DFT results

[HSE06@PBE] B1 AlN, (001) facet, 10.1 Å slab: electron affinity = 1.16 eV; vs observed: AlN (phase not stated): electron affinity = 1.9 eV (clean surface, approximate)
[DFT-PBE] PtPdSi2 (Pmc21), (010) surface, 18.2 Å film: calculated band gap Eg = 0.00 eV
[SevenNet-l3i5+D3(BJ) (machine-learned potential)] MgTe (F-43m), (110) facet, 20.7 Å slab: surface energy σ = 0.45 J/m2
[rev-vdW-DF2] NbW3SSe7 (P3m1), neutral W-on-Se antisite (site 7 of 7), 36-atom cell: average displacement of first-nearest-neighbor atoms away from the defect site = -0.301 Å, maximum host-atom displacement = 0.333 Å
[PW91] HInO2 (Pmn21) (remark: doubtful: it includes the strain energy of another functional's geometry): E_f = -1.43 eV per atom
[HSE06@PBE] antiperovskite Na3OCl, neutral V(O) center, 35-atom host supercell: calculated energy of the lowest unoccupied state relative to the highest occupied state = 1.855 eV
[DFT-PBE] Al4NPAs2 (Cm): calculated energy of the lowest unoccupied state relative to the highest occupied state = 0.146 eV
[DFT-PBEsol] C, B(C) center in a sheet, +3.2% in-plane biaxial strain, 1 in 32 substituted: vacuum work function = 5.18 eV